Relaxed structures from a DFT study of interstitial Cu at the Cd core of the 30° Shockley partial in CdTe (F-43m)

They can include metastable forms and reference structures, such as a clean host or a free molecule. Learned potentials proposed many of the starting structures, and made any amorphous part.

The defect in the dipole's cell (Cd288CuTe288, charge -1), relaxed in r2SCAN:
577
Lattice="24.8616 -22.7179 1.0841 23.4425 22.7179 -1.3517 0 0 18.5481" pbc="T T T"
Cd 33.174 11.882 -0.667
Te 30.518 10.885 -0.557
Cd 17.082 11.748 -0.561
Te 17.124 14.605 -0.553
Te 27.888 7.086 -0.472
Cd 22.486 7.995 -0.462
Cd 30.546 8.056 -0.546
Te 22.476 10.841 -0.492
Cd 25.151 11.801 -0.493
Te 25.17 14.641 -0.457
Cd 19.811 15.551 -0.468
Cd 27.846 15.616 -0.503
Cd 27.971 4.252 -0.379
Te 19.879 18.398 -0.375
Te 27.893 18.449 -0.411
Cd 22.565 19.373 -0.359
Cd 25.523 0.467 -0.165
Cd 17.452 0.374 -0.067
Te 20.361 -4.251 0.121
Cd 31.11 -3.332 0.088
Te 36.636 -4.21 0.181
Te 17.769 -8.032 0.347
Cd 36.602 -7.078 0.306
Cd 15.048 -3.246 0.345
Cd 12.417 -7.071 0.617
Cd 39.337 -3.291 0.636
Te 9.736 -8.022 0.734
Te 12.401 -4.274 0.694
Cd 7.13 -3.272 0.855
Te 47.59 -0.499 0.869
Cd 44.938 0.453 0.935
Te 39.444 -0.468 0.997
Te 7.229 -0.44 0.969
Cd 4.592 0.506 1.097
Te 4.857 3.339 1.337
Cd 7.581 4.258 1.34
Cd 39.844 4.357 1.299
Te 7.644 7.111 1.439
Te 39.916 7.166 1.427
Te 37.155 3.517 1.522
Cd 10.364 7.983 1.546
Te 13.113 3.179 1.61
Cd 34.522 8.148 1.631
Te 34.526 10.961 1.644
Cd 13.064 11.79 1.629
Te 15.757 7.032 1.722
Cd 15.773 4.166 1.772
Te 31.897 7.105 1.767
Cd 18.438 7.967 1.808
Cd 26.529 8.028 1.845
Te 18.441 10.822 1.765
Te 26.503 10.865 1.823
Cd 21.12 11.772 1.823
Cd 29.172 11.835 1.765
Te 29.179 14.665 1.808
Te 21.268 3.298 1.919
Te 29.328 3.297 1.942
Cd 23.934 4.236 1.948
Cd 31.976 4.274 1.876
Te 23.859 7.076 1.862
Te 21.151 14.619 1.853
Cd 23.831 15.584 1.863
Cd 26.572 19.403 1.915
Te 34.801 -0.519 2.045
Cd 13.594 0.309 1.983
Te 23.888 18.426 1.955
Cd 29.533 0.466 2.131
Te 18.876 -0.486 2.247
Te 26.878 -0.488 2.161
Cd 21.514 0.47 2.157
Te 24.387 -4.257 2.371
Te 32.491 -4.274 2.417
Cd 19.013 -3.309 2.447
Cd 27.058 -3.321 2.356
Cd 35.178 -3.33 2.442
Cd 24.339 -18.455 2.471
Te 24.449 -15.617 2.538
Cd 27.138 -14.663 2.505
Te 27.166 -11.82 2.522
Cd 29.855 -10.888 2.532
Te 21.785 -8.031 2.541
Te 29.846 -8.041 2.482
Cd 24.458 -7.09 2.478
Cd 32.536 -7.125 2.534
Cd 37.271 0.749 2.515
Te 21.646 -19.429 2.561
Cd 19.151 -14.621 2.626
Te 35.239 -11.867 2.61
Cd 21.819 -10.859 2.571
Te 37.944 -8.059 2.638
Te 16.375 -4.284 2.629
Te 19.142 -11.802 2.672
Cd 16.423 -7.093 2.675
Cd 40.643 -7.165 2.845
Cd 13.771 -10.845 2.854
Te 13.755 -8.034 2.918
Te 40.712 -4.313 2.921
Cd 43.414 -3.374 3.037
Cd 11.122 -3.273 3.039
Cd 8.406 -7.066 3.06
Te 8.437 -4.248 3.153
Te 43.623 -0.533 3.244
Te 11.186 -0.468 3.327
Cd 40.919 0.266 3.338
Cd 8.575 0.54 3.269
Te 3.262 -0.472 3.407
Cd 0.611 0.477 3.468
Te 40.981 3.173 3.647
Te 8.939 3.35 3.664
Cd 38.572 8.125 3.748
Cu 38.259 2.739 3.917
Cd 11.712 4.179 3.858
Te 11.693 7.046 3.888
Te 35.886 7.246 3.937
Cd 35.928 4.449 3.971
Cd 14.392 7.952 4.037
Te 14.402 10.824 3.962
Cd 33.173 11.892 3.969
Te 17.209 3.28 4.134
Te 19.815 7.063 4.14
Cd 30.547 8.061 4.085
Te 22.477 10.847 4.145
Te 30.518 10.89 4.078
Cd 17.088 11.752 4.08
Cd 25.152 11.805 4.142
Te 17.122 14.606 4.087
Cd 27.847 15.617 4.133
Te 33.356 3.279 4.151
Cd 19.88 4.217 4.227
Cd 27.967 4.252 4.248
Te 27.888 7.088 4.162
Cd 22.491 8.003 4.176
Te 25.17 14.644 4.177
Cd 19.808 15.551 4.175
Te 27.893 18.451 4.222
Te 25.309 3.299 4.277
Te 19.876 18.398 4.275
Cd 22.563 19.373 4.284
Cd 33.525 0.418 4.407
Te 14.902 -0.501 4.494
Te 22.878 -0.481 4.485
Te 30.864 -0.499 4.471
Cd 25.53 0.469 4.47
Cd 17.525 0.47 4.569
Cd 28.384 -18.441 4.742
Te 28.425 -4.264 4.684
Cd 23.032 -3.31 4.686
Cd 31.106 -3.33 4.715
Te 25.685 -19.404 4.769
Te 28.477 -15.597 4.819
Cd 31.179 -14.667 4.846
Cd 25.819 -10.882 4.84
Te 25.806 -8.041 4.799
Cd 28.486 -7.105 4.794
Te 20.375 -4.259 4.764
Te 36.646 -4.195 4.793
Cd 20.293 -18.468 4.876
Te 20.424 -15.637 4.943
Cd 23.113 -14.676 4.86
Te 23.14 -11.835 4.886
Te 31.209 -11.815 4.854
Cd 33.912 -10.908 4.929
Te 33.921 -8.043 4.858
Cd 20.438 -7.083 4.863
Cd 36.601 -7.064 4.933
Cd 15.029 -3.278 4.945
Cd 17.804 -10.857 5.001
Te 17.775 -8.04 4.988
Te 15.123 -11.779 5.161
Cd 12.42 -7.078 5.254
Cd 39.384 -3.441 5.276
Cd 37.353 0.683 5.309
Te 9.734 -8.012 5.372
Te 12.396 -4.273 5.353
Cd 7.133 -3.279 5.483
Te 47.589 -0.5 5.516
Te 7.244 -0.445 5.593
Cd 44.928 0.437 5.586
Cd 4.606 0.506 5.73
Te 39.805 -0.666 5.78
Cd 12.492 0.306 5.825
Te 4.866 3.339 5.968
Cd 7.596 4.253 5.995
Cd 39.868 4.381 6.03
Te 39.924 7.182 6.05
Te 7.649 7.107 6.083
Te 13.028 3.172 6.178
Cd 10.373 7.963 6.227
Te 37.218 3.463 6.342
Cd 34.518 8.159 6.252
Te 34.525 10.969 6.279
Cd 13.057 11.795 6.265
Cd 15.741 4.073 6.429
Cd 31.979 4.273 6.418
Te 15.733 6.969 6.364
Te 31.898 7.107 6.397
Cd 18.405 7.942 6.449
Te 18.432 10.802 6.405
Cd 29.172 11.833 6.401
Te 29.175 14.663 6.444
Te 23.862 7.078 6.498
Cd 26.53 8.03 6.478
Te 26.502 10.866 6.458
Cd 21.11 11.76 6.462
Te 21.149 14.61 6.492
Cd 23.829 15.579 6.5
Te 21.274 3.298 6.561
Te 29.33 3.302 6.568
Cd 23.939 4.238 6.585
Te 23.893 18.421 6.593
Cd 26.577 19.403 6.552
Te 35.066 -0.409 6.687
Te 26.876 -0.485 6.804
Cd 21.523 0.468 6.789
Cd 29.526 0.473 6.773
Te 18.885 -0.479 6.879
Te 24.392 -4.253 7.012
Te 32.53 -4.234 7.038
Cd 27.063 -3.318 6.992
Cd 35.207 -3.242 7.036
Cd 24.339 -18.455 7.08
Cd 27.139 -14.656 7.136
Te 29.865 -8.021 7.115
Cd 24.46 -7.087 7.115
Cd 18.997 -3.306 7.066
Te 21.649 -19.437 7.155
Te 24.451 -15.615 7.169
Te 27.173 -11.812 7.156
Cd 21.823 -10.855 7.209
Cd 29.861 -10.87 7.165
Te 21.789 -8.028 7.182
Cd 32.555 -7.09 7.158
Cd 19.165 -14.618 7.28
Te 35.24 -11.881 7.259
Te 19.147 -11.799 7.313
Te 37.939 -8.056 7.271
Cd 16.424 -7.076 7.303
Te 16.361 -4.271 7.258
Cd 13.772 -10.84 7.49
Cd 40.651 -7.213 7.51
Te 13.758 -8.029 7.557
Te 40.72 -4.366 7.615
Cd 8.401 -7.066 7.702
Cd 43.405 -3.382 7.687
Cd 11.083 -3.212 7.67
Te 8.422 -4.251 7.792
Te 43.676 -0.542 7.941
Cd 8.642 0.435 7.907
Te 3.271 -0.471 8.039
Cd 41.064 0.487 8.035
Cd 0.621 0.481 8.105
Te 11.232 -0.479 8.156
Te 8.921 3.289 8.311
Te 41.188 3.312 8.284
Cd 38.599 8.129 8.382
Cd 11.695 4.038 8.518
Te 11.701 6.953 8.541
Cd 35.82 4.509 8.631
Te 35.892 7.288 8.574
Te 14.395 10.814 8.593
Cd 33.172 11.886 8.609
Cd 14.373 7.941 8.66
Cd 30.546 8.056 8.717
Te 30.517 10.886 8.714
Cd 17.087 11.731 8.725
Te 17.132 14.586 8.75
Te 17.195 3.228 8.779
Te 33.285 3.328 8.781
Te 19.81 7.051 8.772
Te 27.886 7.091 8.799
Cd 22.484 7.996 8.809
Te 22.475 10.841 8.781
Cd 25.15 11.802 8.778
Te 25.17 14.642 8.815
Cd 19.815 15.544 8.815
Cd 27.846 15.617 8.769
Cd 33.577 0.505 8.944
Te 25.312 3.301 8.912
Cd 19.85 4.201 8.855
Cd 27.969 4.258 8.873
Te 19.886 18.392 8.917
Te 27.893 18.45 8.862
Cd 22.574 19.366 8.923
Te 14.862 -0.555 8.96
Te 22.871 -0.479 9.126
Te 30.932 -0.485 9.078
Cd 25.522 0.471 9.109
Cd 17.448 0.374 9.206
Te 28.446 -4.249 9.318
Cd 23.024 -3.31 9.321
Cd 31.129 -3.324 9.337
Te 25.68 -19.398 9.391
Cd 28.381 -18.441 9.367
Te 25.82 -8.026 9.434
Cd 28.501 -7.092 9.427
Te 20.363 -4.248 9.395
Te 36.619 -4.184 9.417
Cd 20.417 -18.44 9.51
Te 28.474 -15.595 9.451
Cd 31.172 -14.659 9.476
Cd 23.149 -14.647 9.499
Te 23.158 -11.812 9.524
Te 31.209 -11.806 9.487
Cd 25.838 -10.865 9.476
Te 33.918 -8.024 9.491
Cd 20.434 -7.073 9.5
Te 20.47 -15.608 9.585
Cd 33.907 -10.887 9.557
Cd 17.804 -10.846 9.637
Te 17.771 -8.029 9.621
Cd 36.604 -7.062 9.566
Cd 15.047 -3.244 9.618
Te 15.125 -11.775 9.797
Cd 12.417 -7.069 9.892
Cd 39.326 -3.399 9.895
Te 9.734 -8.018 10.009
Te 12.4 -4.273 9.967
Cd 7.129 -3.27 10.127
Te 47.628 -0.508 10.168
Te 7.23 -0.438 10.242
Te 39.624 -0.53 10.296
Cd 44.989 0.463 10.259
Cd 4.594 0.509 10.371
Te 4.855 3.343 10.602
Cd 7.58 4.261 10.609
Cd 39.955 4.371 10.608
Te 7.646 7.115 10.71
Te 39.924 7.179 10.692
Cd 37.242 0.761 10.771
Cd 10.365 7.988 10.818
Te 13.111 3.18 10.885
Te 37.249 3.519 10.881
Cd 34.523 8.16 10.911
Te 34.524 10.968 10.923
Cd 13.066 11.799 10.898
Cd 15.772 4.166 11.047
Te 15.756 7.033 10.997
Te 31.895 7.117 11.038
Cd 29.17 11.836 11.035
Cd 31.938 4.289 11.092
Te 23.856 7.077 11.134
Cd 18.439 7.962 11.087
Cd 26.524 8.031 11.114
Te 18.445 10.817 11.052
Te 26.501 10.867 11.095
Cd 21.124 11.767 11.101
Te 21.158 14.615 11.134
Te 29.178 14.666 11.08
Cd 23.837 15.579 11.141
Te 21.264 3.298 11.191
Te 29.308 3.296 11.205
Cd 23.93 4.237 11.215
Te 23.898 18.42 11.236
Cd 26.58 19.402 11.192
Cd 13.593 0.31 11.258
Te 26.894 -0.484 11.426
Te 34.863 -0.496 11.357
Cd 21.509 0.47 11.429
Cd 29.552 0.468 11.376
Te 18.872 -0.486 11.52
Te 24.395 -4.251 11.643
Cd 27.066 -3.318 11.624
Cd 24.395 -18.443 11.734
Cd 24.463 -7.085 11.749
Te 32.509 -4.251 11.683
Cd 35.206 -3.353 11.714
Cd 19.012 -3.309 11.72
Te 21.715 -19.419 11.818
Te 24.47 -15.604 11.811
Cd 27.156 -14.65 11.778
Te 27.179 -11.808 11.795
Cd 21.823 -10.853 11.844
Cd 29.867 -10.874 11.806
Te 21.79 -8.025 11.814
Te 29.859 -8.025 11.755
Cd 32.549 -7.11 11.804
Cd 19.168 -14.618 11.909
Te 35.241 -11.861 11.882
Te 19.147 -11.798 11.946
Te 37.942 -8.046 11.904
Cd 16.423 -7.092 11.948
Te 16.374 -4.283 11.902
Cd 13.772 -10.845 12.128
Cd 40.642 -7.158 12.133
Te 13.755 -8.034 12.193
Te 40.698 -4.296 12.223
Cd 8.404 -7.06 12.332
Cd 43.409 -3.372 12.314
Cd 11.122 -3.272 12.313
Te 8.436 -4.243 12.426
Te 43.599 -0.522 12.541
Cd 8.576 0.543 12.541
Te 11.186 -0.467 12.602
Cd 40.98 0.502 12.62
Te 3.28 -0.473 12.69
Cd 0.635 0.483 12.764
Te 41.174 3.319 12.923
Te 8.936 3.354 12.937
Cd 38.581 8.116 13.024
Cd 11.71 4.183 13.132
Cd 35.862 4.407 13.217
Te 11.694 7.05 13.16
Te 35.895 7.212 13.2
Te 14.402 10.831 13.233
Cd 33.165 11.904 13.241
Cd 14.392 7.957 13.31
Te 30.514 10.894 13.35
Te 17.21 3.279 13.408
Te 33.28 3.328 13.424
Te 19.817 7.06 13.418
Te 27.88 7.09 13.433
Cd 30.536 8.066 13.355
Te 22.481 10.843 13.422
Cd 17.087 11.762 13.359
Cd 25.155 11.802 13.419
Te 17.122 14.62 13.372
Cd 19.812 15.555 13.449
Cd 27.851 15.615 13.409
Te 25.297 3.297 13.545
Cd 19.882 4.213 13.504
Cd 27.949 4.256 13.512
Cd 22.493 8 13.453
Te 25.176 14.64 13.455
Te 19.877 18.404 13.548
Te 27.899 18.449 13.499
Cd 22.569 19.372 13.559
Te 30.872 -0.502 13.726
Cd 25.528 0.467 13.729
Cd 33.49 0.515 13.664
Te 14.902 -0.501 13.769
Te 22.877 -0.483 13.752
Cd 17.525 0.47 13.844
Te 25.707 -19.399 14.05
Cd 28.403 -18.437 14.018
Te 20.375 -4.26 14.036
Te 28.432 -4.256 13.957
Cd 23.031 -3.312 13.957
Cd 31.116 -3.338 13.988
Cd 20.416 -18.441 14.144
Te 28.486 -15.592 14.094
Cd 31.187 -14.664 14.119
Cd 23.145 -14.648 14.134
Te 31.213 -11.811 14.128
Cd 25.833 -10.868 14.113
Te 25.813 -8.029 14.072
Te 33.918 -8.038 14.134
Cd 20.436 -7.085 14.136
Cd 28.493 -7.099 14.067
Te 36.624 -4.201 14.085
Te 20.465 -15.608 14.22
Te 23.153 -11.813 14.16
Cd 33.915 -10.906 14.203
Cd 36.604 -7.082 14.211
Cd 15.029 -3.278 14.219
Cd 17.801 -10.86 14.273
Te 17.773 -8.042 14.261
Te 15.12 -11.788 14.434
Cd 12.42 -7.078 14.529
Cd 39.331 -3.376 14.543
Te 9.731 -8.003 14.646
Te 12.396 -4.272 14.627
Cd 7.136 -3.277 14.759
Te 47.58 -0.499 14.792
Te 39.6 -0.51 14.924
Te 7.254 -0.443 14.87
Cd 44.928 0.462 14.872
Cd 4.618 0.509 15.012
Cd 12.492 0.308 15.1
Te 4.869 3.342 15.252
Cd 7.599 4.255 15.273
Cd 39.944 4.365 15.264
Te 39.92 7.174 15.331
Te 7.652 7.109 15.359
Cd 37.227 0.759 15.529
Te 13.027 3.174 15.45
Te 37.237 3.52 15.536
Cd 10.375 7.966 15.502
Cd 34.518 8.165 15.505
Te 34.523 10.973 15.543
Cd 13.061 11.797 15.54
Te 15.733 6.971 15.637
Cd 15.741 4.074 15.703
Cd 31.918 4.297 15.734
Te 31.891 7.124 15.669
Cd 18.405 7.942 15.724
Te 18.433 10.804 15.678
Te 26.503 10.863 15.736
Cd 21.112 11.76 15.736
Cd 29.172 11.832 15.679
Te 29.177 14.661 15.721
Te 21.276 3.295 15.837
Te 29.293 3.294 15.837
Te 23.863 7.074 15.775
Cd 26.531 8.027 15.758
Te 21.153 14.61 15.764
Cd 23.832 15.578 15.775
Cd 26.58 19.402 15.826
Cd 23.941 4.235 15.864
Te 23.896 18.42 15.867
Te 34.84 -0.516 15.997
Cd 29.511 0.466 16.032
Te 26.862 -0.492 16.066
Cd 21.526 0.465 16.062
Te 18.887 -0.48 16.152
Te 24.387 -4.256 16.284
Te 32.498 -4.257 16.327
Cd 18.997 -3.307 16.34
Cd 27.059 -3.323 16.267
Cd 24.384 -18.445 16.372
Te 24.463 -15.607 16.447
Cd 27.149 -14.653 16.413
Te 27.174 -11.811 16.431
Cd 29.862 -10.878 16.441
Te 29.854 -8.03 16.392
Cd 24.457 -7.089 16.389
Cd 32.543 -7.115 16.442
Cd 35.199 -3.373 16.384
Te 21.702 -19.423 16.456
Cd 19.163 -14.621 16.545
Te 35.243 -11.878 16.533
Cd 21.82 -10.856 16.483
Te 37.941 -8.052 16.549
Te 21.785 -8.028 16.456
Te 16.361 -4.273 16.531
Te 19.144 -11.801 16.586
Cd 16.424 -7.078 16.576
Cd 13.773 -10.843 16.764
Te 13.758 -8.032 16.83
Cd 40.636 -7.148 16.771
Te 40.685 -4.289 16.867
Cd 11.085 -3.211 16.945
Cd 8.401 -7.065 16.98
Cd 43.395 -3.372 16.95
Te 8.424 -4.25 17.069
Te 43.575 -0.524 17.172
Cd 8.647 0.435 17.186
Te 3.271 -0.472 17.312
Cd 40.94 0.466 17.318
Te 11.237 -0.479 17.433
Cd 0.621 0.482 17.375
Te 8.923 3.289 17.588
Te 41.165 3.299 17.565
Cd 38.595 8.121 17.668
Cd 11.697 4.039 17.792
Cd 35.778 4.513 17.79
Te 11.702 6.954 17.815
Te 35.881 7.294 17.824
Cd 14.374 7.942 17.934
Te 14.396 10.815 17.867
Te 19.811 7.05 18.045
Te 17.197 3.228 18.052
Te 33.254 3.332 18.053
Cd 19.852 4.199 18.131
Te 14.866 -0.556 18.234
Te 25.313 3.297 18.192
Cd 33.488 0.517 18.297
Te 22.871 -0.481 18.4
Te 30.858 -0.5 18.358
Te 28.428 -4.261 18.595
Cd 23.022 -3.312 18.596
Te 25.682 -19.4 18.696
Cd 28.382 -18.443 18.654
Te 28.473 -15.598 18.731
Te 25.81 -8.034 18.709
Cd 28.49 -7.102 18.706
Cd 20.394 -18.444 18.777
Cd 23.139 -14.652 18.77
Cd 31.172 -14.664 18.753
Te 23.151 -11.818 18.797
Te 31.206 -11.813 18.764
Cd 25.831 -10.872 18.751
Cd 33.905 -10.896 18.834
Te 33.914 -8.036 18.771
Cd 20.432 -7.075 18.775
Te 20.46 -15.612 18.855
Cd 17.8 -10.849 18.91
Te 15.123 -11.78 19.071
